First-principles data

Q: What does PW91 give for a (100)-oriented GePb<sub>2</sub> surface (space group I-4m2) (7.0 Å thick film) (remark: doubtful: it includes the strain energy of another functional's geometry)?
A: The surface energy is 0.36 J/m².